First-principles data

1. Ti2GaN (P63/mmc): HSE06 shear modulus (isotropic average) 126 GPa, polycrystalline elastic modulus E 307 GPa, Poisson coefficient ν in the isotropic approximation 0.214, C11 349 GPa, C12 84.6 GPa, C13 108 GPa